Computed values

At the r2SCAN molecular dynamics level, the recoil ejection of In from the surface of bare bixbyite In2O3(111) (single trajectory, In bonded to 5 O atoms of the slab and 0.87 Å lower than the highest atom, given 15.89 eV of kinetic energy along the outward normal, 1.78 nm² supercell, T = 0 K) shows a kinetic energy of In along the surface normal at t = 10.04 fs of 14.96 eV, a kinetic energy of In along the surface normal at t = 21.08 fs of 13.14 eV, a kinetic energy of In along the surface normal at t = 33.02 fs of 10.79 eV, a kinetic energy of In along the surface normal at t = 44.04 fs of 8.71 eV, a kinetic energy of In along the surface normal at t = 58.98 fs of 6.67 eV and a kinetic energy of In along the surface normal at t = 72.82 fs of 5.79 eV.